tetragonal Hf0.5Zr0.5O2 (P42/nmc) whose O sites are 3.12% vacant, uncompensated, in-plane lattice fixed to the polar phase's (111) plane at -2% biaxial strain, most stable orientation of this phase, one Hf16Zr16O62 special quasirandom structure; r²SCAN+rVV10 (remark: this method missed its lab check; the tetragonal cell is distorted, and is tetragonal only on average; linear only in small fields; functionals disagree widely; the atoms moved further after the cell was relaxed, which leaves some stress); mean static permittivity (at fixed strain): 41.6; static permittivity normal to the film (at fixed strain, with its fourfold axis at about 55° to the film's normal): 52.7; lowest principal static permittivity (at fixed strain): 17.6; middle principal static permittivity (at fixed strain): 39.2; highest principal static permittivity (at fixed strain): 67.9
Ba-substituted anatase TiO2 with 2 Ba on the Ti sublattice and 2 vacancies on the O sublattice per 8 f.u., most stable of the configurations tested, unstressed P-1 structure, axes as in ideal anatase with a ≤ b, single-domain constant-strain values at 0 K; PBEsol (remark: the same calculation in r2SCAN+rVV10 missed its lab check; the anatase cell is probably only metastable); mean static permittivity: 16.6; static permittivity along a: 18.7; static permittivity along b: 13.3; static permittivity along c: 17.6
polar orthorhombic (Pca21) ZrO2 with N on 3.12% of the anion sites and compensating vacancies on 1.56% of the O sites, (001) film, biaxial misfit strain 0%, Zr32O61N2 computational cell; r2SCAN (remark: not checked against measurements); mean static permittivity (at fixed strain): 25.7; static permittivity normal to the film (at fixed strain): 28.1; mean optical permittivity: 5.12; static permittivity along the long axis a (at fixed strain): 22.0; static permittivity along b (at fixed strain): 27.0; static permittivity along the polar axis c (at fixed strain): 28.1
tetragonal (P42/nmc) ZrO2:Zn with Zn at a cation-site fraction of 6.25% and compensating V_O at an O-site fraction of 3.12%, zero stress, one Zr30Zn2O62 special quasirandom structure (SQS); HSE06 (remark: the same calculation in r2SCAN+rVV10 missed its lab check); mean static permittivity (at fixed strain): 41.1; lowest principal static permittivity (at fixed strain): 20.1; middle principal static permittivity (at fixed strain): 45.9; highest principal static permittivity (at fixed strain): 57.2
tetragonal (P42/nmc) HfO2 with Ca on 6.25% of the cation sites and compensating vacancies on 3.12% of the O sites, clamped to the polar phase's (111) plane at -2% biaxial strain, in its own lowest orientation, one quasi-random Hf30Ca2O62 cell; r2SCAN (remark: the same calculation in r2SCAN+rVV10 missed its lab check; the tetragonal cell is distorted, and is tetragonal only on average); mean static permittivity (at fixed strain): 23.0; static permittivity normal to the film (at fixed strain, with its fourfold axis at about 55° to the film's normal): 25.5; lowest principal static permittivity (at fixed strain): 20.7; middle principal static permittivity (at fixed strain): 22.6; highest principal static permittivity (at fixed strain): 25.7
ZrO2 (polar orthorhombic Pca2₁) doped with Ba on 9.38% of the cation sublattice and charge-balanced by vacancies on 4.69% of O sites, zero stress, one Zr29Ba3O61 special quasirandom structure (SQS); PBEsol (remark: the polar phase is strongly distorted); mean static permittivity (at fixed strain): 29.6; static permittivity along the long axis a (at fixed strain): 26.7; static permittivity along b (at fixed strain): 29.1; static permittivity along the polar axis c (at fixed strain): 33.0
monoclinic (P21/c) Hf0.5Zr0.5O2 with Ce on 6.25% of the cation sites, clamped to the polar phase's (111) plane at +2% biaxial strain, in its own lowest orientation, one quasi-random Hf15Zr15Ce2O64 cell; LDA (remark: not checked against measurements); mean static permittivity (at fixed strain): 20.7; static permittivity normal to the film (at fixed strain, with its long axis at about 55° to the film's normal, its twofold axis at about 55° to the film's normal and the normal within its obtuse angle): 21.3; mean optical permittivity: 5.47; lowest principal static permittivity (at fixed strain): 17.8; middle principal static permittivity (at fixed strain): 21.5; highest principal static permittivity (at fixed strain): 22.8
tetragonal (P42/nmc) HfO2:Al with Al at a cation-site fraction of 6.25% and compensating V_O at an O-site fraction of 1.56%, zero stress, one Hf30Al2O63 special quasirandom structure (SQS); r2SCAN (remark: the same calculation in r2SCAN+rVV10 missed its lab check; the tetragonal cell is distorted, and is tetragonal only on average); mean static permittivity (at fixed strain): 29.8; lowest principal static permittivity (at fixed strain): 21.4; middle principal static permittivity (at fixed strain): 32.3; highest principal static permittivity (at fixed strain): 35.6
Hf0.5Zr0.5O2 (polar orthorhombic Pca2₁) doped with Ga on 12.5% of the cation sublattice and charge-balanced by vacancies on 3.12% of O sites, (001)-oriented film at 0% biaxial strain, single Hf14Zr14Ga4O62 special quasirandom structure; PBEsol (remark: not checked against measurements); mean static permittivity (at fixed strain): 25.2; static permittivity normal to the film (at fixed strain): 28.8; mean optical permittivity: 5.15; static permittivity along the long axis a (at fixed strain): 20.8; static permittivity along b (at fixed strain): 26.0; static permittivity along the polar axis c (at fixed strain): 28.8
N-substituted t-phase Hf0.5Zr0.5O2 (space group P42/nmc), 6.25% of anion sites N, 3.12% of O sites vacant for charge compensation, zero stress, one Hf16Zr16O58N4 special quasirandom structure (SQS); r2SCAN (remark: the same calculation in r2SCAN+rVV10 missed its lab check; the tetragonal cell is distorted, and is tetragonal only on average; the cell is held, and may deform if free); mean static permittivity (at fixed strain): 39.2; lowest principal static permittivity (at fixed strain): 22.7; middle principal static permittivity (at fixed strain): 45.6; highest principal static permittivity (at fixed strain): 49.3
anatase cell of 8 TiO2 units with 3 of its titanium atoms replaced by hafnium, one special quasirandom structure, stress-free, space group P2, ideal anatase axes ordered a ≤ b, monodomain, fixed strain, T = 0 K; PBEsol (remark: the same calculation in r2SCAN+rVV10 missed its lab check; a very soft mode makes the permittivity uncertain along one axis; the cell is polar, so this may be a frozen ferroelectric's response); mean static permittivity: 127; static permittivity along a: 177; static permittivity along b: 177; static permittivity along c: 26.7
Pca2₁ ZrO2, film orientation (101), biaxial strain ε = +2%; LDA (remark: not checked against measurements); mean static permittivity (at fixed strain): 27.0; static permittivity normal to the film (at fixed strain): 24.6; mean optical permittivity: 5.51; static permittivity along the long axis a (at fixed strain): 22.2; static permittivity along b (at fixed strain): 30.6; static permittivity along the polar axis c (at fixed strain): 28.2
anatase cell of 16 TiO2 units with 1 of its titanium atoms replaced by tin, stress-free, space group P-4m2, the ideal anatase cell's axes a ≤ b, single domain at 0 K and fixed strain; r²SCAN+rVV10 with PBEsol's Born charges and ε∞ (remark: this method missed its lab check); mean static permittivity: 45.8; static permittivity along a: 55.8; static permittivity along b: 55.8; static permittivity along c: 25.8
tetragonal (P42/nmc) Hf0.5Zr0.5O2:Gd with Gd at a cation-site fraction of 6.25% and compensating V_O at an O-site fraction of 1.56%, in-plane lattice fixed to the polar phase's (111) plane at -2% biaxial strain, most stable orientation of this phase, one Hf15Zr15Gd2O63 special quasirandom structure; r2SCAN (remark: the same calculation in r2SCAN+rVV10 missed its lab check; the tetragonal cell is distorted, and is tetragonal only on average); mean static permittivity (at fixed strain): 28.9; static permittivity normal to the film (at fixed strain, with its fourfold axis at about 55° to the film's normal): 30.2; lowest principal static permittivity (at fixed strain): 20.0; middle principal static permittivity (at fixed strain): 31.7; highest principal static permittivity (at fixed strain): 34.9
rutile polymorph of TiO2, (001) film clamped to the lattice of WO2, space group I-4, the ideal rutile cell's axes a ≤ b, single domain at 0 K and fixed strain; r²SCAN+rVV10 with PBEsol's Born charges and ε∞ (remark: this method missed its lab check; undoped rutile TiO2 comes out much too soft); mean static permittivity: 49.2; static permittivity normal to the film: 73.5; static permittivity along a: 37.0; static permittivity along b: 37.0; static permittivity along c: 73.5
HfO2 (polar orthorhombic Pca2₁) doped with Ca on 3.12% of the cation sublattice and charge-balanced by vacancies on 1.56% of O sites, (001)-oriented film at +3% biaxial strain, single Hf31CaO63 special quasirandom structure; r²SCAN+rVV10 (remark: not checked against measurements); mean static permittivity (at fixed strain): 25.2; static permittivity normal to the film (at fixed strain): 26.4; mean optical permittivity: 4.64; static permittivity along the long axis a (at fixed strain): 20.4; static permittivity along b (at fixed strain): 28.8; static permittivity along the polar axis c (at fixed strain): 26.4
charge-compensated Al/Y co-doped polar orthorhombic ZrO2 (Pca2_1) with Al on 6.25% and Y on 6.25% of cation sites and vacancies on 3.12% of O sites, zero stress, one Zr28Al2Y2O62 special quasirandom structure (SQS); HSE06 (remark: a more distorted form of the stress-free polar phase is lower); mean static permittivity (at fixed strain): 25.2; static permittivity along the long axis a (at fixed strain): 19.8; static permittivity along b (at fixed strain): 27.3; static permittivity along the polar axis c (at fixed strain): 28.6
dual cation-doped m-Hf0.5Zr0.5O2 (P21/c) with Y on 6.25% and Ga on 6.25% of cation sites and charge-compensating vacancies on 3.12% of O sites, zero stress, one Hf14Zr14Y2Ga2O62 special quasirandom structure (SQS); PBEsol; mean static permittivity (at fixed strain): 19.6; lowest principal static permittivity (at fixed strain): 16.6; middle principal static permittivity (at fixed strain): 21.0; highest principal static permittivity (at fixed strain): 21.2
monoclinic P21/c HfO2 co-doped with Sc (9.38%) and P (9.38%) on the cation sublattice, zero stress, one Hf26Sc3P3O64 special quasirandom structure (SQS); PBEsol; mean static permittivity (at fixed strain): 17.6; lowest principal static permittivity (at fixed strain): 15.5; middle principal static permittivity (at fixed strain): 16.8; highest principal static permittivity (at fixed strain): 20.5
Hf0.5Zr0.5O2 (polar orthorhombic Pca2₁) doped with Ba on 3.12% of the cation sublattice and charge-balanced by vacancies on 1.56% of O sites, (001)-oriented film at 0% biaxial strain, single Zr16Hf15BaO63 special quasirandom structure; LDA (remark: not checked against measurements); mean static permittivity (at fixed strain): 23.1; static permittivity normal to the film (at fixed strain): 24.3; mean optical permittivity: 5.31; static permittivity along the long axis a (at fixed strain): 20.5; static permittivity along b (at fixed strain): 24.6; static permittivity along the polar axis c (at fixed strain): 24.3
(001) TiO2/HfO2 SL (anatase), 1 and 1 cation planes in turn, stress-free, space group C2, the ideal anatase cell's axes a ≤ b, single domain at 0 K and fixed strain; r²SCAN+rVV10 with PBEsol's Born charges and ε∞ (remark: this method missed its lab check; the cell is polar, so this may be a frozen ferroelectric's response); mean static permittivity: 42.0; static permittivity normal to the layers: 22.8; static permittivity along a: 51.5; static permittivity along b: 51.5; static permittivity along c: 23.1
lanthanum-doped ZrO2, monoclinic P21/c polymorph, 6.25% cation-site substitution, 1.56% of O sites vacant as compensation, in-plane lattice fixed to the polar phase's (001) plane at -1% biaxial strain, most stable orientation of this phase, one Zr30La2O63 special quasirandom structure; r²SCAN+rVV10 (remark: not checked against measurements); mean static permittivity (at fixed strain): 20.0; static permittivity normal to the film (at fixed strain, with its long axis along the film's normal and its twofold axis in the film's plane): 17.3; mean optical permittivity: 4.90; lowest principal static permittivity (at fixed strain): 17.0; middle principal static permittivity (at fixed strain): 21.2; highest principal static permittivity (at fixed strain): 22.0
charge-compensated Y/Gd co-doped polar orthorhombic ZrO2 (Pca2_1) with Y on 6.25% and Gd on 6.25% of cation sites and vacancies on 3.12% of O sites, zero stress, one Zr28Y2Gd2O62 special quasirandom structure (SQS); r2SCAN (remark: a more distorted form of the stress-free polar phase is lower); mean static permittivity (at fixed strain): 26.5; static permittivity along the long axis a (at fixed strain): 21.2; static permittivity along b (at fixed strain): 26.6; static permittivity along the polar axis c (at fixed strain): 31.9
rock-salt MgO, (111) film at +2% biaxial strain, space group R-3m, pseudocubic axes a ≤ b ≤ c, single domain at 0 K and fixed strain; LDA (remark: not checked against measurements; r2SCAN+rVV10 misses the rise in permittivity seen in real (Be,Mg)O films); mean static permittivity: 10.4; static permittivity normal to the film: 10.4; static permittivity along a: 10.4; static permittivity along b: 10.4; static permittivity along c: 10.4
HfO2:(Al,V) in the polar Pca2₁ phase, on 6.25% and 6.25% of cation sites respectively, zero stress, one Hf28Al2V2O64 special quasirandom structure (SQS); r2SCAN; mean static permittivity (at fixed strain): 30.1; static permittivity along the long axis a (at fixed strain): 20.3; static permittivity along b (at fixed strain): 32.7; static permittivity along the polar axis c (at fixed strain): 37.2
monoclinic (P21/c) Hf0.5Zr0.5O2 with Ti on 6.25% of the cation sites, clamped to the polar phase's (001) plane at -1% biaxial strain, in its own lowest orientation, one quasi-random Hf15Zr15Ti2O64 cell; PBEsol (remark: not checked against measurements); mean static permittivity (at fixed strain): 20.0; static permittivity normal to the film (at fixed strain, with its long axis along the film's normal and its twofold axis in the film's plane): 16.5; mean optical permittivity: 5.30; lowest principal static permittivity (at fixed strain): 16.1; middle principal static permittivity (at fixed strain): 21.5; highest principal static permittivity (at fixed strain): 22.6
monoclinic P21/c HfO2 doped with 6.25% Si on the cation sites, in-plane lattice fixed to the polar phase's (001) plane at +3% biaxial strain, most stable orientation of this phase, one Hf30Si2O64 special quasirandom structure; r2SCAN (remark: not checked against measurements); mean static permittivity (at fixed strain): 17.9; static permittivity normal to the film (at fixed strain, with its long axis in the film's plane and its twofold axis in the film's plane): 19.5; mean optical permittivity: 4.44; lowest principal static permittivity (at fixed strain): 15.4; middle principal static permittivity (at fixed strain): 18.5; highest principal static permittivity (at fixed strain): 19.9
scandium-doped Hf0.5Zr0.5O2, monoclinic P21/c polymorph, 6.25% cation-site substitution, 1.56% of O sites vacant as compensation, in-plane lattice fixed to the polar phase's (001) plane at -1% biaxial strain, most stable orientation of this phase, one Hf15Zr15Sc2O63 special quasirandom structure; r²SCAN+rVV10 (remark: not checked against measurements); mean static permittivity (at fixed strain): 17.7; static permittivity normal to the film (at fixed strain, with its long axis along the film's normal and its twofold axis in the film's plane): 15.3; mean optical permittivity: 4.72; lowest principal static permittivity (at fixed strain): 15.0; middle principal static permittivity (at fixed strain): 18.8; highest principal static permittivity (at fixed strain): 19.3
perovskite polymorph of SrZrO3, coherent (111) film at -2% biaxial strain, one P21/c domain, pseudocubic axes a, b, c from shortest to longest, 0 K, strain held constant; PBEsol (remark: not checked against measurements); mean static permittivity: 32.1; static permittivity normal to the film: 36.1; static permittivity along a: 33.0; static permittivity along b: 31.6; static permittivity along c: 31.6
ZrO2:(Sr,Mo) in the polar Pca2₁ phase, on 6.25% and 6.25% of cation sites respectively, zero stress, one Zr28Sr2Mo2O64 special quasirandom structure (SQS); r²SCAN+rVV10 (remark: functionals disagree widely); mean static permittivity (at fixed strain): 31.1; static permittivity along the long axis a (at fixed strain): 23.1; static permittivity along b (at fixed strain): 32.3; static permittivity along the polar axis c (at fixed strain): 38.1
Pca2₁ Hf0.5Zr0.5O2, (001)-oriented film at 0% biaxial strain, single Hf16Zr16O64 special quasirandom structure; LDA (remark: not checked against measurements); mean static permittivity (at fixed strain): 22.7; static permittivity normal to the film (at fixed strain): 23.0; mean optical permittivity: 5.33; static permittivity along the long axis a (at fixed strain): 20.1; static permittivity along b (at fixed strain): 25.1; static permittivity along the polar axis c (at fixed strain): 23.0
anatase cell of 8 TiO2 units with 4 of its titanium atoms replaced by cerium, one special quasirandom structure, stress-free, space group P21, ideal anatase axes ordered a ≤ b, monodomain, fixed strain, T = 0 K; LDA (remark: the same calculation in r2SCAN+rVV10 missed its lab check; the anatase cell is probably only metastable; the anatase cell is partly reconstructed; functionals disagree on how polar it is; one mode may be slightly unstable); mean static permittivity: 28.6; static permittivity along a: 28.7; static permittivity along b: 28.7; static permittivity along c: 28.5